{"formula": "clean Si(001)-(2×1) surface", "case": "reaction SiH3CH3(g) → SiH3* + CH3* (dissociative adsorption; the two halves go to the two atoms of one dimer) at whichever two nearby dimer atoms give the lowest path (bare Si and bare Si), 2.36 nm² cell", "xc": "rev-vdW-DF2//r2SCAN+rVV10", "remark": "r2SCAN+rVV10 missed its lab check on barriers", "activation barrier (from the adsorbed state) [eV]": 1.31, "transition-state energy (relative to the separated reactants) [eV]": 0.75, "reverse barrier [eV]": 2.88, "overall barrier (largest rise from any state to a later one) [eV]": 1.31}
{"formula": "OH-terminated α-cristobalite SiO2(101), 4.9 single SiOH/nm²", "case": "reaction O-Hf(NEtMe)3* + Me2NNH2 → O-Hf(NEtMe)2(NHNMe2)* + HNEtMe (co-reactant's ligand exchange; following O-H* + Hf(NEtMe)4 → O-Hf(NEtMe)3* + HNEtMe; the grafted Hf is bonded to one O and one OH of the surface), 1.63 nm² cell", "xc": "RPBE//r2SCAN+rVV10", "remark": "r2SCAN+rVV10 missed its lab check on barriers; a higher saddle may lie on the way; a lower path may exist", "activation barrier (from the adsorbed state) [eV]": 1.79, "transition-state energy (relative to the separated reactants) [eV]": 1.77, "reverse barrier (from the adsorbed products) [eV]": 0.37}